{"formula": "interstitial H at the (10-12) twin boundary in WC-type TaN", "case": "one solute atom per 0.69 nm²", "xc": "r2SCAN", "remark": "not checked against measurements", "segregation energy at the most stable site, relative to an interstitial site in bulk TaN (negative = favourable) [eV]": -1.31}